Compound & Symmetry & Functional & Remark & Result \\
\hline
Y4Pt2Ag & R-3m & DFT (r2SCAN) & metallic, and in good metals electrons carry most of the heat & K/G 3.38; longitudinal speed of sound 3.79 km/s; shear-wave speed c_s 1.75 km/s; Debye velocity 1.97 km/s; Debye temperature 202 K; theoretical minimum κ_L 0.48 W/mK \\
YAgP2S6 & P-31c & r2SCAN+rVV10 & - & shear elastic modulus 14.8 GPa; Young's modulus E 37.8 GPa; ν 0.28; volumetric mass density 3.34 g/cm³; B 23.7 GPa; A^U 1.8 \\
BaAu2Zn2In & P-3m1 & DFT (r2SCAN) & - & shear elastic modulus 24.8 GPa; Young's modulus E 66.1 GPa; ν 0.33; volumetric mass density 9.33 g/cm³; B 63.9 GPa; A^U 0.43 \\
Hf4GaC2Sb & P-6m2 & DFT (r2SCAN) & - & average Hf Bader charge 1.68 e; average Ga Bader charge -1.10 e; average C Bader charge -2.27 e; average Sb Bader charge -1.05 e \\
FeNiIr2 & I-4m2 & DFT (r2SCAN) & - & volume per atom 13 Å^3/atom \\
VSb2F8 & C2/c & r2SCAN+U shifted to the HSE06 gap & - & refractive index for 589 nm light polarised at an angle of 55° to the a-axis 1.57; refractive index for 589 nm light polarised parallel to the b-axis 1.57; n at 589 nm along the indicatrix axis 16° from the crystallographic c axis 1.60 \\
CaAg2MgF6 & P21/c & DFT (r2SCAN) & - & average Ag Bader charge 0.77 e; average Ca Bader charge 1.67 e; average Mg Bader charge 1.79 e; average F Bader charge -0.84 e \\
Tl2TiCl5 & Pmmm & r2SCAN+U+rVV10 & - & per-atom electron population of the occupied Tl(6s) states 2.0; occupied Tl 6s band center relative to the valence band maximum -4.16 eV; per-atom electron population of the occupied Tl(6p) states 0.7; per-atom electron population of the occupied Ti(3d) states 2.4; per-atom electron population of the occupied Cl(3p) states 5.5; occupied Cl 3p band center relative to the valence band maximum -2.96 eV \\
Ti3Fe2Cu & P4/mmm & DFT (r2SCAN) & - & electric field gradient V_zz at Fe 0.06 ×10²¹ V/m²; Fe quadrupolar asymmetry parameter η_Q 0.00; electric field gradient V_zz at Cu -1.60 ×10²¹ V/m²; Cu quadrupolar asymmetry parameter η_Q 0.00; absolute value of the nuclear quadrupole coupling constant of copper 8.52 MHz; highest NQR transition frequency for Cu 4.26 MHz \\
KTb(C2O4)(SO4)·H2O & P21/c & r2SCAN+rVV10 & - & mean atoms-in-molecules (AIM) basin volume for K 19.6 Å3; mean atoms-in-molecules (AIM) basin volume for Tb 13.2 Å3; mean atoms-in-molecules (AIM) basin volume for H 1.6 Å3; mean atoms-in-molecules (AIM) basin volume for C 4.2 Å3; mean atoms-in-molecules (AIM) basin volume for S 3.5 Å3; mean atoms-in-molecules (AIM) basin volume for O 15.1 Å3 \\
Ag2CoBr4 & I-42m & r2SCAN+U+rVV10 & - & ΔH_f -0.5 eV per atom \\
Ni3Pd2Pt3 & C2/m & DFT (r2SCAN) & - & density of electronic states at ε_F 0.75 per eV per atom \\
CuMgSi4O10 & P4/ncc & hybrid DFT (HSE06) & - & largest sphere-integrated Cu moment magnitude 0.77 μ_B \\
Ca2Rh3Ge & R-3m & DFT (r2SCAN) & - & elastic stiffness constant C11 208 GPa; elastic stiffness constant C12 74.4 GPa; elastic stiffness constant C13 85.5 GPa; elastic stiffness constant C33 214 GPa; elastic stiffness constant C44 38.7 GPa; elastic stiffness constant C14 8.6 GPa \\
Hg3AsSe4Br & P63mc & r2SCAN+rVV10 & - & electron band mass 0.23 m_0 \\
Ba2Mg3Ga2 & C2/m & DFT (r2SCAN) & - & mean atoms-in-molecules (AIM) basin volume for Ba 32.6 Å3; mean atoms-in-molecules (AIM) basin volume for Mg 16.5 Å3; mean atoms-in-molecules (AIM) basin volume for Ga 46.9 Å3 \\